Simulation summary

| crystal | system | theory | remark | ¹⁷O quadrupolar coupling constant C_Q [MHz] |
|---|---|---|---|---|
| a-InGaZnO₄ obtained at a quenching rate of 3 K ps⁻¹ | O atom (bonded to 2 In, 1 Ga and 1 Zn; 3.76 Å from the defect) at an O vacancy holding one H (charge +1; as H on metal; the missing O was bonded to 1 In, 1 Ga and 2 Zn; nearest metals Ga at 1.9 Å, Zn at 2.1 Å, Zn at 2.5 Å, In at 2.6 Å and Ga at 3.5 Å) | LAK on r2SCAN geometries | such values missed their lab check; a learned potential made the glass | -2.99 |